Computed values

At the r²SCAN+D3(BJ)-ATM+SOC level, Ti₃S₅Se (space group P3m1, #156) (remark: doubtful: it includes the strain energy of another functional's geometry) shows a formation enthalpy of -1.53 eV atom⁻¹. According to LAK, In₃ScO₆ (space group Cm, #8) (remark: doubtful: it includes the strain energy of another functional's geometry) has a formation enthalpy of -2.40 eV atom⁻¹. At the DFT-PBEsol level, CoTiGeSi₃ (space group C2, #5) shows a formation enthalpy of -0.28 eV atom⁻¹. At the PET-MAD-S 1.6 (machine-learned potential) level, CdAg₂Li (space group Fm3̄m, #225) shows a formation enthalpy of -0.16 eV atom⁻¹. At the SevenNet-l3i5 (machine-learned potential) level, Zr4S7Se (space group R3m) shows a formation enthalpy of -1.49 eV atom⁻¹. At the PET-OMat-S (machine-learned potential) level, NiAg (space group R-3m) shows a formation enthalpy of 0.27 eV atom⁻¹. According to DFT-PBE, MoRb₂PAs (space group Immm, #71) (remark: doubtful: it includes the strain energy of another functional's geometry) has a formation enthalpy of 0.06 eV atom⁻¹. At the PBE+D3(BJ) level, SnTiS2Se2 (space group P3m1) shows a formation enthalpy of -0.63 eV atom⁻¹. According to DFT-PBE, Cs3La3Si2Br4 (space group Cc) has a formation enthalpy of -1.12 eV atom⁻¹. According to MS2, Al8P7As (space group Cm) (remark: doubtful: it includes the strain energy of another functional's geometry) has a formation enthalpy of -0.75 eV atom⁻¹. At the DFT-PBE level, Ba2SrTi3O9 (space group P4mm) shows a formation enthalpy of -3.10 eV atom⁻¹. At the PW91 level, ZrSiSe (space group P4/nmm) (remark: doubtful: it includes the strain energy of another functional's geometry) shows a formation enthalpy of -1.09 eV atom⁻¹. According to DFT-PBEsol, ordered Sn₀.₅Si₀.₅O₂ (space group C2, #5) (remark: doubtful: it includes the strain energy of another functional's geometry) has a formation enthalpy of -2.04 eV atom⁻¹. According to SCAN, antiperovskite TlY₃C has a formation enthalpy of -0.75 eV atom⁻¹. At the MACE-MPA-0 (machine-learned potential) level, Ni₃Au₃Fe₂ (space group P4̄m2, #115) shows a formation enthalpy of 0.11 eV atom⁻¹. At the PBE+D3(BJ) level, ordered Mg₀.₂₅Cd₀.₅Zn₀.₂₅Se (space group Imm2, #44) shows a formation enthalpy of -0.72 eV atom⁻¹. According to MACE-MPA-0 (machine-learned potential), BiInAg₄ (space group P6̄m2, #187) has a formation enthalpy of 0.06 eV atom⁻¹. At the DFT-PBE level, AlAuSe₂ (space group P3m1, #156) shows a formation enthalpy of -0.33 eV atom⁻¹. According to MACE-MPA-0 (machine-learned potential), FeZrBC (space group P4mm, #99) has a formation enthalpy of -0.36 eV atom⁻¹. According to DFT-PBEsol, CoTa₂ (space group I4/mcm, #140) has a formation enthalpy of -0.27 eV atom⁻¹. At the PBE+D3(BJ) level, CuCdO₂ (space group P2₁/m, #11) shows a formation enthalpy of -0.74 eV atom⁻¹. According to MACE-MPA-0 (machine-learned potential), In₂ScP₂Sb (space group P6̄m2, #187) (remark: doubtful: it includes the strain energy of another functional's geometry) has a formation enthalpy of -0.05 eV atom⁻¹. According to DFT-PBEsol, NiCo₄Si₁₀ (space group Immm, #71) has a formation enthalpy of -0.58 eV atom⁻¹. According to DFT-PBE, NbVS₄ (space group Cmmm, #65) (remark: doubtful: it includes the strain energy of another functional's geometry) has a formation enthalpy of -0.81 eV atom⁻¹.